First-principles data

At the hybrid DFT (HSE06) level, the (0001) surface plane of Sr5(PO4)3F (S-FAP) in P6_3/m (outermost layer a half layer of Sr, subsurface 3 O, from the bulk band edges) shows an IP of 6.52 eV. According to hybrid DFT (HSE06), the (010) surface plane of γ-tellurium(IV) oxide (outermost layer Te, subsurface O, from the bulk band edges) has an IP of 6.40 eV. At the DFT (r2SCAN) level, the (011) surface plane of Ga2GeO5 in Pnnm (outermost layer O, subsurface GaO2, from the bulk band edges) shows an IP of 7.88 eV. According to hybrid DFT (HSE06), the (10-10) surface plane of SrMnF6 in R-3m (outermost layer F, subsurface 2 F and SrMn, from the bulk band edges) has an IP of 10.98 eV. According to DFT (r2SCAN), the (11-22) surface plane of Sc2(HPO3)3 in P6_3/m (outermost layer H (out of H2O2), subsurface O, O (out of PO), HO (out of HPO), Sc2PO, O, P (out of HPO), P (out of PO), HO2 (out of H2O2) and 2 O, from the bulk band edges) has an IP of 7.35 eV. According to hybrid DFT (HSE06), the (11-20) surface plane of DyCo(CN)6 (dysprosium hexacyanocobaltate(III)) in P6_3/mmc (outermost layer 2 C, subsurface 2 N and DyCoC2N2, from the bulk band edges) (remark: 4f levels left out) has an IP of 7.59 eV. According to DFT (r2SCAN), the (110) surface plane of SrNb8O14 in Pbam (outermost layer Nb, subsurface 2 O, from the bulk band edges) has an IP of 4.60 eV. According to hybrid DFT (HSE06), the (010) surface plane of Zr2WO4(PO4)2 (zirconium tungstate phosphate) in Pbcn (outermost layer 2 O, subsurface 2 O (out of WO2), W (out of WO2) and 2 P, from the bulk band edges) has an IP of 11.17 eV. According to hybrid DFT (HSE06), the (112) surface plane of cristobalite-like germanium(IV) selenide in I-42d (outermost layer 1.5 Se (out of 2 Se), subsurface Ge, from the bulk band edges) has an IP of 6.46 eV. According to hybrid DFT (HSE06), the (100) surface plane of Sr4Sn3O10 in I4/mmm (outermost layer Sr4Sn3O10, subsurface Sr4Sn3O10, from the bulk band edges) has an IP of 5.67 eV. At the hybrid DFT (HSE06) level, the (010) surface plane of GaAl3N4 in Pm (outermost layer Al2N2, subsurface GaAlN2, from the bulk band edges) shows an IP of 6.62 eV. At the DFT (r2SCAN) level, the (001) surface of Ba2TaO5 in Pnma (ending in Ba over O, from the bulk band edges) shows an IP of 4.32 eV. According to r2SCAN+rVV10, the (10-1) surface of SO3 in P21/c (ending in 2 O over S, from the bulk band edges) has an IP of 9.64 eV. At the DFT (r2SCAN) level, the (001) surface of La2TiO5 in Pnma (ending in O over La, from the bulk band edges) shows an IP of 5.36 eV. At the hybrid DFT (HSE06) level, the (110) surface plane of Sr3Ti2VO9 in C2/m (outermost layer a half layer of O, subsurface SrVO, from the bulk band edges) shows an IP of 6.38 eV. At the hybrid DFT (HSE06) level, the (10-10) surface of BaSn3O4 in P-62c (ending in Sn over BaO, from the bulk band edges) shows an IP of 4.81 eV. According to hybrid DFT (HSE06), the (10-10) surface plane of Ba2CrNbO6 in P6_3/mmc (outermost layer 2 O, subsurface a half layer of Ba2Cr4O2 and 4 O, from the bulk band edges) has an IP of 5.32 eV. At the r2SCAN+rVV10 level, the (010) surface plane of C30H28CuN8O6S2 in P-1 (outermost layer H (out of H2N), subsurface C, HN (out of H2N), C, C, H, C, C, HO2, C, H, N, C, N, C2H3O, C, C2H2, C, H, H, 2 H and 2 C, from the bulk band edges) shows an IP of 6.69 eV. According to DFT (r2SCAN), the (312) surface of V4Co5Sb5 in I-4 (ending in V4Co3Sb4 over CoSb, from the bulk band edges) has an IP of 4.81 eV. At the DFT (r2SCAN) level, the (10-10) surface plane of BaNbVO6 in P3 (outermost layer a half layer of BaO2, subsurface V, from the bulk band edges) shows an IP of 6.59 eV. At the DFT (r2SCAN) level, the (11-20) surface of LiNbO3-type ZnTiO3 in R3c (ending in half a plane of O over half a plane of O and O, from the bulk band edges) shows an IP of 6.85 eV. According to hybrid DFT (HSE06), the (100) surface plane of BiS2 (bismuth disulfide) in P2_1 (outermost layer S, subsurface S and BiS, from the bulk band edges) has an IP of 5.99 eV. At the r2SCAN+rVV10 level, the (011) surface plane of Pb(AsF6)F in P-1 (outermost layer PbF, subsurface F, from the bulk band edges) shows an IP of 8.34 eV. According to hybrid DFT (HSE06), the (101) surface plane of CuCd2GaSe4 in I-42m (outermost layer a half layer of Cu, subsurface Se, from the bulk band edges) has an IP of 5.84 eV.